Simulation summary

According to r2SCAN+rVV10, a Ga dangling bond back-bonded to three N atoms near the interface of SiO2 on the polar faces of Al0.25Ga0.75N (0.6 Å into the Al0.25Ga0.75N from interface 1, the metal face, (0001), of Al0.25Ga0.75N against SiO2, total charge 0, reaction: among the atoms of Ga• + HF, a step that breaks F-H and forms Al-F and O-H) (remark: one path at one site in one model; an end point may not be fully relaxed; the path dips below its end; not checked against measurements) has a final-state energy, EFS, with the bare neutral dangling bond and HF in the gas phase as the energy zero of -1.86 eV.